First-principles data

Q: What does HSE06 on r2SCAN geometries give for an H atom (neighbours Zn at 1.57 Å (which has 3 O), In at 2.09 Å (6 O); nearest O at 2.26 and 2.45 Å) at an O vacancy holding one H (charge -1; as H on metal; the missing O was bonded to 1 In and 3 Zn; nearest metals In at 1.4 Å, Zn at 1.8 Å, Zn at 2.1 Å, Zn at 2.7 Å and Zn at 3.3 Å) in amorphous indium-zinc oxide (1:3 In:Zn) (remark: such values missed their lab check, which had only other elements; a learned potential made the glass; it may ionize in a larger cell; metals trap two of the electrons, and in HSE06 such forms are almost never as stable as charge +1)?
A: The ²H quadrupolar coupling constant (C_Q) is 0.066 MHz and the quadrupolar asymmetry parameter η_Q is 0.30.